amorphous In-Ga-Zn oxide (In:Ga:Zn = 5:1:6), H atom (neighbours Ga at 1.62 Å (which has 3 O), In at 2.13 Å (3 O); nearest O at 2.74 and 2.82 Å) at an O vacancy holding one H (charge 0; as H on metal; the missing O was bonded to 1 In, 1 Ga and 1 Zn; nearest metals Ga at 2.0 Å, In at 2.1 Å, Zn at 2.5 Å, Zn at 3.3 Å and Zn at 3.7 Å) by LAK on r²SCAN geometries (remark: not checked against measurements; a learned potential made the glass; it may ionize in a larger cell; this form is never the stable one in HSE06) -> ¹H isotropic hyperfine coupling constant 91 MHz, ¹H A-tensor principal value (smallest by absolute value) 86.0 MHz, principal hyperfine parameter Aii of ¹H (second largest in magnitude) 89.0 MHz, strongest principal hyperfine coupling to the hydrogen-1 nucleus 98.0 MHz